crystal  space group  functional  average nearest-neighbor distance at the 3-coordinate Al site [angstrom]
LaYSc2Au4Al4  C2/m, No. 12  DFT-r2SCAN  2.584